r2SCAN+D3(BJ)-ATM predicts that Si replacing Al (site 2 of 2) in Al4 Ba1 O7 in C2/c (on 1 of 8 sublattice sites) has a substitution energy of 3.4 eV.
r²SCAN predicts that Sn replacing Bi (8-fold site) in Bi2 Ca1 Cu1 in P4/nmm (on 1 of 16 sublattice sites) has a substitution energy of 0.2 eV.